Compound & System & Functional & Remark & Theoretical host bandgap before doping [eV] \\
\hline
Zn2SnO4 (P4122) with F on 3.12% of the O sites (1.5×10²¹ cm⁻³) & periodic array of neutral dopants, site beside 3 Zn and 1 Sn, at the undoped r2SCAN lattice, site symmetry 1, no spin-orbit coupling & r²SCAN & not checked against measurements & 2.006 \\